Calculated properties

crystal, space group, case, functional, ⁶⁹Ga nuclear quadrupole coupling eQV_zz/h [MHz], atomic spin population (Voronoi partitioning) [electrons]
wurtzite GaN, P63mc, "Sc on Ga's site next to a vacancy of Ga, charge -1, spin 1, about Cs symmetry, nucleus: Ga with 4 N at 1.92 to 1.94 Å, 1.93 Å from the atom with the most spin, mean of 2 alike", DD-PBE0 on HSE06 geometries, 9.43, -0.002